First-principles data

Sr2Mn4Si3Ge (Amm2); DFT-PBEsol; mixing energy relative to SrMn2Ge2 and SrMn2Si2 in the I4/mmm structure -0.943 meV per atom; VRH Poisson's ratio 0.204; longitudinal acoustic velocity (polycrystalline average) 5.505 km/s; transverse wave speed c_T in a polycrystalline solid 3.356 km/s; Debye temperature derived from elastic moduli 427.2 K